Calculated properties

a slab model of the orthorhombic Pca21 Hf0.5Zr0.5O2 (111) surface (free-standing, 3 cation layers) (polar axis c, Hf and Zr in alternate planes, bare) was studied in HSE06 on r2SCAN+rVV10 geometries (remark: not checked against measurements; the k-mesh can miss a band edge), where its ionization energy at the positive polar face equals 6.97 eV, its ionization energy (IE) at the face with negative polarization charge equals 7.92 eV, its depth of the conduction band minimum below the vacuum level of the positive polar face equals 2.14 eV, its electron affinity χ of the negatively poled surface equals 3.08 eV and its theoretical VBM–CBM gap (counting any surface states) equals 4.84 eV.

Pd(110) was studied in GGA-PBEsol, where its electron work function equals 4.99 eV.